{"formula": "InBO2", "sg": "R-3c", "xc": "r2SCAN meta-GGA", "net moment [μB/atom]": 0.00}
{"formula": "Ti3Au3C2", "sg": "R-3m", "xc": "r2SCAN meta-GGA", "net moment [μB/atom]": 0.00}